Calculated properties

Formula, Symmetry, Theory, Magnetic moment per atom [μB per atom]
VW3S4Se4, P3m1, DFT (PBE), 0.1
CoAu3AgCd3, P4mm, r2SCAN meta-GGA, 0.2
MnFe, P4/nmm, r2SCAN meta-GGA, 1.7
SmHfSi, I4/mmm, DFT (PBE), 2.1